1. triclinic CoHBO3 in P-1: DFT-r2SCAN magnetic moment 0.00 μB/atom
2. YbAl2Si2 in P-3m1: DFT-r2SCAN magnetic moment 0.00 μB/atom
3. monoclinic TlMoF6 in C2/m: DFT-r2SCAN (remark: the magnetic order is undecided) magnetic moment 0.12 μB/atom
4. As2O3 in Pnn2: DFT-PBE magnetic moment 0.00 μB/atom
5. hexagonal YSc3O6 in P63/m: DFT-PBE magnetic moment 0.00 μB/atom
6. Sr2PbO4-type Mn2GeO4: r²SCAN+U+rVV10 magnetic moment 0.00 μB/atom
7. orthorhombic Li5GeN3 in Imm2: DFT-r2SCAN magnetic moment 0.00 μB/atom
8. LiCaN in Pnma: DFT-PBE magnetic moment 0.00 μB/atom